Calculated properties

GGA-PBEsol predicts that Ru2Si(0 1 0) surface (Pnma) (slab thickness = 4.0 Å) has a calculated VBM–CBM gap of 0.00 eV.
r²SCAN predicts that SrZn2GeSi(1 0 0) surface (I4mm) (slab thickness = 6.5 Å) has a mean distance to the closest neighbouring atom of 2.646 Å, a vertical distance between the film's topmost and bottommost nuclei of 4.580 Å and a shortest interatomic contact of 2.445 Å.
r²SCAN predicts that W substituting for Co in Co (Fm-3m) (1 in 27) has an energy of substitution of 1.42 eV.
PET-OMat-S (machine-learned potential) gives Sc2Ni3Zn (P63/mmc) a cell volume per atom of 14.4 Å3/atom.
GGA-PBEsol predicts that plutonium monoantimonide(0 0 1) surface (Fm-3m) (slab thickness = 9.2 Å) has a work function Φ of 4.02 eV.
PBEsol+SOC predicts that MnFe(11-20) surface (P-6m2) (slab thickness = 4.9 Å) (remark: doubtful) has a density of electronic states g(E) within roughly 0.2 eV on either side of the Fermi level of 1.208 states/eV per atom, a maximum local spin moment of 2.769 Bohr magnetons and a highest atom-resolved orbital moment m_L in absolute value of 0.057 Bohr magnetons.
BEEF-vdW predicts that V4CrTe4 (I4/m) (remark: doubtful: the gap is so narrow that the bands may be inverted) has a hole effective mass (harmonic mean over directions) of 0.567 m0.
HISS predicts that a sheet of ZrSnS4 (P21/m) (2 layers) has an electron affinity of 5.18 eV.